Calculations on Au3Ag2In2Sn2 in Imm2 ((100)-plane biaxial strain: -2.25%) with PW91 yield a DOS within ~0.2 eV of E_F of 0.361 states/eV per atom. With PBE+D3(BJ), we obtain for Cd2AsCl in R-3m a DOS within ~0.2 eV of E_F of 0.207 states/eV per atom and a mean Fermi speed of 5.598 10⁵ m/s. Calculations on HfTiSe4 in I-4m2 (at a pressure of 5 GPa) with PBE+U+SOC yield a DOS within ~0.2 eV of E_F of 0.245 states/eV per atom. Calculations on cadmium tin nitride (CdSnN2) in R3m with PBE yield a DOS within ~0.2 eV of E_F of 0.152 states/eV per atom and a mean Fermi speed of 1.920 10⁵ m/s.